DFT results

Calculations on aqueous-phase silicon–nitrogen bond scission by H3PO4 in silicon oxynitride modeled as the Si(OSiH3)2(NH2)-NHSiH3 cluster (3 additional explicit water molecules, 1 M etchant, associative mechanism) with LC-ωPBE-D3(BJ)/SMD//B3LYP-D4 (remark: this method missed its lab check; the change with temperature is unreliable; probably overstates the barrier, as another protonated group would leave first; ωB97M-V's Si-N barriers are far below those from measured etch rates) yield a base-10 logarithm of the per-bond Eyring rate in s⁻¹ at 80 °C and an etchant concentration of 1 mol L⁻¹ of 7.7 and a base-10 logarithm of the per-bond Eyring rate in s⁻¹ at 160 °C and an etchant concentration of 1 mol L⁻¹ of 6.5.
Calculations on Si–Si bond rupture in aqueous medium with NH3 as the etching species (silicon represented by the cluster SiH(SiH3)2–SiH3) (3 extra explicit H2O, [etchant] = 1 M, direct route, no adduct) with r2SCAN-D4/SMD//B3LYP-D4 (remark: this method missed its lab check; the change with temperature is unreliable) yield a base-10 logarithm of the per-bond Eyring rate in s⁻¹ at 80 °C and an etchant concentration of 1 mol L⁻¹ of -10.1.
With ωB97M-V/C-PCM//B3LYP-D4, we obtain for aqueous-phase Al–O bond scission by HF2⁻ in the aluminum silicate model cluster [Al(OH)3-OSi(OH)3]⁻ (microsolvated by 3 extra waters, 1 mol/L etchant, metal binds the entering ligand first) (remark: this method missed its lab check; the change with temperature is unreliable; continuum solvation is poor at so high a charge; the metal has fewer neighbors than in many solids, so may react far more easily than its film; the metal may hold too few waters; ωB97M-V's barriers on metals are below measured ones; forms with a further bridge, which can be much lower, were left out) a base-10 logarithm of the per-bond Eyring rate in s⁻¹ at 80 °C and an etchant concentration of 1 mol L⁻¹ of 5.4.
With ωB97M-V/C-PCM//B3LYP-D4, we obtain for the aqueous cleavage of the Si-O bond of Si(OH)3-OSiF3 (a cluster model of SiO2) by OH⁻ (3 further explicit waters, etchant at 1 mol/L, associative path) (remark: this method missed its lab check; the change with temperature is unreliable) a base-10 logarithm of the per-bond Eyring rate in s⁻¹ at 80 °C and an etchant concentration of 1 mol L⁻¹ of 5.8.
Calculations on the aqueous cleavage of the Si-O bond of Si(CH3)3-OSi(OH)3 (a cluster model of a silylated oxide or low-k film) by NH2O⁻ (3 further explicit waters, etchant at 1 mol/L, associative path) with PBE0-D3(BJ)/SMD//B3LYP-D4 (remark: this method missed its lab check; the change with temperature is unreliable) yield a base-10 logarithm of the per-bond Eyring rate in s⁻¹ at 80 °C and an etchant concentration of 1 mol L⁻¹ of -2.1.
Calculations on the aqueous cleavage of the Ga-O bond of Ga(OH)2(H2O)-OZn(OH)(H2O)2 (a cluster model of an oxide of In, Ga, Zn or Sn, such as IGZO or ITO) by HF2⁻ (microsolvated by 3 extra waters, 1 mol/L etchant, metal binds the entering ligand first) with LC-ωPBE-D3(BJ)/SMD//B3LYP-D4 (remark: this method missed its lab check; the change with temperature is unreliable; the metal has fewer neighbors than in many solids, so may react far more easily than its film; the metal may hold too few waters; ωB97M-V's barriers on metals are below measured ones; forms with a further bridge, which can be much lower, were left out) yield a base-10 logarithm of the per-bond Eyring rate in s⁻¹ at 80 °C and an etchant concentration of 1 mol L⁻¹ of 9.1.
Calculations on Si–Si bond cleavage in the silicon cluster model Si(OH)3-SiH3 by OH⁻ in the presence of N(CH3)4⁺ in aqueous solution (3 more waters included explicitly, 1 mol dm⁻³ etchant with its components already associated, proceeds associatively) with LC-ωPBE-D3(BJ)/SMD//B3LYP-D4 (remark: this method missed its lab check; the change with temperature is unreliable) yield a decadic logarithm of the Eyring–Polanyi rate per bond in s⁻¹ at 80 °C with the pre-formed etchant complex at 1 mol dm⁻³ of 4.8.
With PBE0-D3(BJ)/SMD//B3LYP-D4, we obtain for the oxidation of the Si-Si bond in the silicon cluster model Si(OH)3-SiH3 by HOCl in aqueous solution (oxidation by a one-step mechanism, 1 mol dm⁻³ etchant, 3 explicit water molecules added) (remark: this method missed its lab check; the change with temperature is unreliable) a base-10 logarithm of the per-bond Eyring rate in s⁻¹ at 80 °C and an etchant concentration of 1 mol L⁻¹ of 0.7.
With ωB97M-V/C-PCM//B3LYP-D4, we obtain for oxidative attack by H2O2 on the Si–H bond of Si(OH)F2-H in water (microsolvated by 3 additional H2O, c(etchant) = 1 mol/L, oxidation in multiple steps) (remark: this method missed its lab check; the change with temperature is unreliable) a base-10 logarithm of the per-bond Eyring rate in s⁻¹ at 80 °C and an etchant concentration of 1 mol L⁻¹ of -3.2.
Calculations on the aqueous cleavage of the Ge-Si bond of GeH(GeH3)(SiH3)-SiH3 (a cluster model of SiGe) by water (3 further explicit waters, in pure water, direct path with no adduct) with r2SCAN-D4/SMD//B3LYP-D4 (remark: this method missed its lab check; the change with temperature is unreliable; ωB97M-V's barriers for Ge and SiGe are far above those from measured etch rates) yield a lg(k/s⁻¹) per bond from Eyring theory in pure H2O at 80 °C of -18.0 and a lg(k/s⁻¹) per bond from Eyring theory in pure H2O at 160 °C of -13.6.
Calculations on the aqueous cleavage of the B-O bond of [B(OH)3-OSiH3]⁻ (a cluster model of borosilicate glass) by OH⁻ (3 further explicit waters, etchant at 1 mol/L, dissociative path) with DLPNO-CCSD(T)/CBS//B3LYP-D4 plus ωB97M-V/SMD solvation (remark: this method missed its lab check; the change with temperature is unreliable; continuum solvation is poor at so high a charge) yield a base-10 logarithm of the per-bond Eyring rate in s⁻¹ at 80 °C and an etchant concentration of 1 mol L⁻¹ of 2.0.
With LC-ωPBE-D3(BJ)/SMD//B3LYP-D4, we obtain for Si–O bond cleavage in Si(OSiH3)2F-OSiH3 (SiO2 cluster model) by HO2⁻ in aqueous solution with the anion's O–O bond left intact (3 additional explicit water molecules, 1 M etchant, associative mechanism) (remark: this method missed its lab check; the change with temperature is unreliable) a base-10 logarithm of the per-bond Eyring rate in s⁻¹ at 80 °C and an etchant concentration of 1 mol L⁻¹ of 2.5.
With LC-ωPBE-D3(BJ)/SMD//B3LYP-D4, we obtain for the aqueous reaction between the OH⁻ anion and Si(CH2SiH3)2F-CH2SiH3 (a cluster analogue of SiC or SiCO) that breaks the Si–C linkage (3 additional explicit water molecules, 1 M etchant, associative mechanism) (remark: this method missed its lab check; the change with temperature is unreliable) a base-10 logarithm of the per-bond Eyring rate in s⁻¹ at 80 °C and an etchant concentration of 1 mol L⁻¹ of -6.4.
With r2SCAN-D4/SMD//B3LYP-D4, we obtain for the aqueous oxidation of the Si-Si bond of SiH(GeH3)(SiH3)-SiH3 (a cluster model of SiGe) by peracetic acid (oxidation by a one-step mechanism, 1 mol dm⁻³ etchant, 3 explicit water molecules added) (remark: this method missed its lab check; the change with temperature is unreliable) a base-10 logarithm of the per-bond Eyring rate in s⁻¹ at 80 °C and an etchant concentration of 1 mol L⁻¹ of 0.4.
Calculations on the aqueous cleavage of the Si-Ge bond of Si(GeH3)(OH)2-GeH3 (a cluster model of SiGe) by HF with acetic acid (3 further explicit waters, etchant at 1 mol/L, its parts already together, associative path) with ωB97M-V/C-PCM//B3LYP-D4 (remark: this method missed its lab check; the change with temperature is unreliable; ωB97M-V's barriers for Ge and SiGe are far above those from measured etch rates) yield a decadic logarithm of the Eyring–Polanyi rate per bond in s⁻¹ at 80 °C with the pre-formed etchant complex at 1 mol dm⁻³ of 2.2.
Calculations on the reaction of the AlN model cluster Al(OH)2(H2O)-NHAl(OH)2(H2O) with two molecules of HF in water that breaks the Al–N bond (microsolvated by 3 additional H2O, c(preassociated etchant) = 1 mol/L, entering ligand first adds to the metal center) with PBE0-D3(BJ)/SMD//B3LYP-D4 (remark: this method missed its lab check; the change with temperature is unreliable; rough, as its top isn't a saddle; the metal has fewer neighbors than in many solids, so may react far more easily than its film; the metal may hold too few waters; ωB97M-V's barriers on metals are below measured ones; forms with a further bridge, which can be much lower, were left out) yield a decadic logarithm of the Eyring–Polanyi rate per bond in s⁻¹ at 80 °C with the pre-formed etchant complex at 1 mol dm⁻³ of 5.0.
Calculations on the aqueous cleavage of the Ge-Si bond of Ge(SiH3)(OH)2-SiH3 (a cluster model of SiGe) by F⁻ (2 further explicit waters, etchant at 1 mol/L, associative path) with ωB97M-V/C-PCM//B3LYP-D4 (remark: this method missed its lab check; the change with temperature is unreliable; ωB97M-V's barriers for Ge and SiGe are far above those from measured etch rates) yield a base-10 logarithm of the per-bond Eyring rate in s⁻¹ at 80 °C and an etchant concentration of 1 mol L⁻¹ of -2.8.
With ωB97M-V/C-PCM//B3LYP-D4, we obtain for the cleavage of the Si–Si bond in the Si cluster model SiH2(OH)-SiH2SiH3 by aqueous F⁻ (3 additional explicit water molecules, 1 M etchant, associative mechanism) (remark: this method missed its lab check; the change with temperature is unreliable) a base-10 logarithm of the per-bond Eyring rate in s⁻¹ at 80 °C and an etchant concentration of 1 mol L⁻¹ of 5.1.
With r2SCAN-D4/SMD//B3LYP-D4, we obtain for the aqueous cleavage of the Si-N bond of Si(OH)2-NH in the ring Si(OH)2NH(SiH2NH)2 (a cluster model of silicon nitride) by water (3 further explicit waters, in pure water, direct path with no adduct) (remark: this method missed its lab check; the change with temperature is unreliable; ωB97M-V's Si-N barriers are far below those from measured etch rates) a lg(k/s⁻¹) per bond from Eyring theory in pure H2O at 80 °C of -1.0 and a lg(k/s⁻¹) per bond from Eyring theory in pure H2O at 160 °C of 0.0.
Calculations on F⁻-mediated splitting of B(OH)2-NHSiH3 (SiBN model cluster) at its B–N bond under aqueous conditions (3 additional explicit water molecules, 1 M etchant, associative mechanism) with LC-ωPBE-D3(BJ)/SMD//B3LYP-D4 (remark: this method missed its lab check; the change with temperature is unreliable) yield a base-10 logarithm of the per-bond Eyring rate in s⁻¹ at 80 °C and an etchant concentration of 1 mol L⁻¹ of 0.5.
With ωB97M-V/C-PCM//B3LYP-D4, we obtain for HCl-mediated Si–Ge bond scission in the SiGe model cluster SiH2(GeH3)-GeH3 in water (adduct-free direct pathway, 1 M etchant as a preformed complex, 3 added explicit waters) (remark: this method missed its lab check; the change with temperature is unreliable; rough, as its top isn't a saddle; ωB97M-V's barriers for Ge and SiGe are far above those from measured etch rates) a decadic logarithm of the Eyring–Polanyi rate per bond in s⁻¹ at 80 °C with the pre-formed etchant complex at 1 mol dm⁻³ of -6.1.
With ωB97M-V/C-PCM//B3LYP-D4, we obtain for aqueous-phase silicon–oxygen bond scission by F⁻ in silicon oxynitride modeled as the Si(NH2)2(OH)-OSiH3 cluster (3 additional explicit water molecules, 1 M etchant, associative mechanism) (remark: this method missed its lab check; the change with temperature is unreliable) a base-10 logarithm of the per-bond Eyring rate in s⁻¹ at 80 °C and an etchant concentration of 1 mol L⁻¹ of 1.4.
With r2SCAN-D4/SMD//B3LYP-D4, we obtain for the aqueous cleavage of the Si-N bond of SiF3-N(SiH3)2 (a cluster model of silicon nitride) by acid hydrolysis with H3O⁺ (3 further explicit waters, etchant at 1 mol/L, associative path) (remark: this method missed its lab check; the change with temperature is unreliable; ωB97M-V's Si-N barriers are far below those from measured etch rates) a base-10 logarithm of the per-bond Eyring rate in s⁻¹ at 80 °C and an etchant concentration of 1 mol L⁻¹ of 2.3 and a base-10 logarithm of the per-bond Eyring rate in s⁻¹ at 160 °C and an etchant concentration of 1 mol L⁻¹ of 2.0.
With DLPNO-CCSD(T)/CBS//B3LYP-D4 plus ωB97M-V/SMD solvation, we obtain for F⁻-mediated splitting of Al(OH)2(H2O)-NHAl(OH)2(H2O) (AlN model cluster) at its Al–N bond under aqueous conditions (microsolvated by 3 extra waters, 1 mol/L etchant, metal binds the entering ligand first) (remark: this method missed its lab check; the change with temperature is unreliable; the metal has fewer neighbors than in many solids, so may react far more easily than its film; the metal may hold too few waters; ωB97M-V's barriers on metals are below measured ones; forms with a further bridge, which can be much lower, were left out) a base-10 logarithm of the per-bond Eyring rate in s⁻¹ at 80 °C and an etchant concentration of 1 mol L⁻¹ of 4.6.